Crystal	Space group	Method	DOS near E_F (about ±0.4 eV) [states/eV per atom]
ordered Ba1.5Sr0.5NiBiO6	P-4m2	r²SCAN	0.175